{"formula": "Re3HSe4", "sg": "P-1, triclinic", "xc": "DD-r2SCANH with spin-orbit coupling", "excess of the least direct gap over the band gap by DD-r2SCANH [eV]": 0.17}
{"formula": "PON", "sg": "C2", "xc": "DD-r2SCANH", "excess of the least direct gap over the band gap by DD-r2SCANH [eV]": 0.17}
{"formula": "post-titanite CaGe2O5", "xc": "DD-r2SCANH with spin-orbit coupling", "excess of the least direct gap over the band gap by DD-r2SCANH [eV]": 0.01}
{"formula": "Cu3VO4", "sg": "I-42m, tetragonal", "xc": "DD-r2SCANH with spin-orbit coupling", "excess of the least direct gap over the band gap by DD-r2SCANH [eV]": 0.16}
{"formula": "Y2O3", "sg": "R3, rhombohedral", "xc": "DD-r2SCANH with spin-orbit coupling", "excess of the least direct gap over the band gap by DD-r2SCANH [eV]": 0.00}
{"formula": "NbVO5", "sg": "Pnma, orthorhombic", "xc": "DD-r2SCANH with spin-orbit coupling", "excess of the least direct gap over the band gap by DD-r2SCANH [eV]": 0.04}
{"formula": "Th10Hf5TiO32", "sg": "P2, monoclinic", "xc": "DD-r2SCANH with spin-orbit coupling", "excess of the least direct gap over the band gap by DD-r2SCANH [eV]": 0.07}
{"formula": "thortveitite (Sc2Si2O7)", "sg": "C2/m, monoclinic", "xc": "DD-r2SCANH", "excess of the least direct gap over the band gap by DD-r2SCANH [eV]": 0.20}
{"formula": "HP-Bi2O3", "xc": "DD-r2SCANH with spin-orbit coupling", "excess of the least direct gap over the band gap by DD-r2SCANH [eV]": 0.00}
{"formula": "TiO2", "sg": "I-42d, tetragonal", "xc": "DD-r2SCANH", "excess of the least direct gap over the band gap by DD-r2SCANH [eV]": 0.05}
{"formula": "anti-Ruddlesden-Popper Ca4Sb2O", "xc": "DD-r2SCANH with spin-orbit coupling", "excess of the least direct gap over the band gap by DD-r2SCANH [eV]": 0.30}
{"formula": "scheelite-type YPO4", "xc": "DD-r2SCANH with spin-orbit coupling", "excess of the least direct gap over the band gap by DD-r2SCANH [eV]": 0.04}